Computed values

Lu3AlO6 (Cmc21); DFT-r2SCAN; V/N: 12.3 Å³/atom